First-principles data

MgYAu₂ (Fm-3m)
functional: vdW-DF-C09
remark: doubtful: it includes the strain energy of another functional's geometry
formation energy: -0.81 eV/atom

Ta₂Ti₂CN (P-3m1)
functional: PET-MAD-S 1.6 (machine-learned potential)
formation energy: -1.10 eV/atom

In₃Al₃P₅N (P3m1)
functional: PBEsol
formation energy: -0.33 eV/atom

Hf₂TiCN₂ (I4/mmm)
functional: PET-OMat-S (machine-learned potential)
formation energy: -1.55 eV/atom

CdHg5S2Se4 (P1)
functional: optB88-vdW
remark: doubtful: it includes the strain energy of another functional's geometry
formation energy: -0.22 eV/atom

Mg₂ZnO₃ (Immm)
functional: r²SCAN
formation energy: -2.55 eV/atom

Rb3SO4F (P-43m)
functional: HSE06
formation energy: -2.15 eV/atom

Ga2AlBSb4 (P3m1)
functional: PET-OMat-S (machine-learned potential)
formation energy: 0.12 eV/atom

LiPr₂S₃H (Immm)
functional: MACE-MPA-0 (machine-learned potential)
formation energy: -1.60 eV/atom

CuAuHgSiSe4 (I-4)
functional: PBEsol
formation energy: -0.20 eV/atom

Ca₂AuMg (P4/mmm)
functional: PBEsol
formation energy: -0.36 eV/atom

CaTiPt₂Sn (I-4m2)
functional: r2SCAN+SOC
remark: doubtful: it includes the strain energy of another functional's geometry
formation energy: -0.86 eV/atom

Zn₂CdS₂Se (P3m1)
functional: HSE06
formation energy: -0.60 eV/atom

Nb₂WAlC₂ (P6₃mc)
functional: r²SCAN
formation energy: -0.46 eV/atom

Ti₃TaAl₂C₂ (P3m1)
functional: r2SCAN+D3(BJ)-ATM+SOC
formation energy: -0.80 eV/atom

MgNb₂Ni₃ (P4/mmm)
functional: PET-OMat-S (machine-learned potential)
formation energy: -0.14 eV/atom

Ti₆AgAu (Pm-3)
functional: r²SCAN
formation energy: -0.19 eV/atom

InGa₂AlAs₄ (R3m)
functional: LDA
formation energy: -0.32 eV/atom

CaSb₂S₃O (Cm)
functional: HSE06
formation energy: -1.00 eV/atom

SC16 GaAs (Pa-3)
functional: PBEsol
formation energy: -0.19 eV/atom
expt.: GaAs (F-43m): formation enthalpy = -71 kJ/mol (298 K)

Sn₂CSi (P-6m2)
functional: PBEsol
formation energy: 0.67 eV/atom

CoAu5 (Cmmm)
functional: SevenNet-l3i5 (machine-learned potential)
remark: not the ground state; doubtful: it relaxed to a cell whose proportions differ from the given one's by over 8%
formation energy: 0.16 eV/atom

In₂SbAsS₆ (Pmn2₁)
functional: r²SCAN
formation energy: -0.50 eV/atom

AlGa₃S₂Se₄ (Cm)
functional: MACE-MPA-0 (machine-learned potential)
formation energy: -0.68 eV/atom

Zr₂PdPt₃Al₂ (P3m1)
functional: OFR2
formation energy: -1.10 eV/atom

CuAg (Pmmn)
functional: PBEsol
formation energy: 0.13 eV/atom

V₃Ru (Pm-3n)
functional: TPSS
remark: doubtful: it includes the strain energy of another functional's geometry
formation energy: -0.25 eV/atom

In5P2Sb3 (I-4m2)
functional: PBEsol
formation energy: -0.08 eV/atom

Fe₂CoPtNi₂ (P4mm)
functional: PBEsol
formation energy: -0.01 eV/atom

Na₂RuClBr₅ (I4mm)
functional: r²SCAN
formation energy: -1.10 eV/atom

AgGa₇ (Fm-3m)
functional: PET-OMat-S (machine-learned potential)
formation energy: 0.04 eV/atom

Pt3Pd3Ag3InGa2 (Cmm2)
functional: PET-MAD-S 1.6 (machine-learned potential)
formation energy: -0.40 eV/atom